DFT results

A Zn atom (with a share of the trapped electrons; neighbours O at 1.93, 1.95 and 2.01 Å; nearest metal Zn at 2.62 Å; 4.1 Å from the defect) at interstitial H (charge -1; as a hydroxyl; nearest metals Zn at 2.5 Å, Ga at 2.6 Å, Zn at 2.6 Å, Ga at 2.8 Å and In at 2.8 Å) in amorphous InGaZnO4 quenched at 270 K/ps was studied in r²SCAN (remark: such values missed their lab check; a learned potential made the glass; it may ionize in a larger cell; metals trap two of the electrons, and in HSE06 such forms are almost never as stable as charge +1), where its quadrupole coupling C_Q of ⁶⁷Zn equals 21.1 MHz and its field-gradient asymmetry η equals 0.27.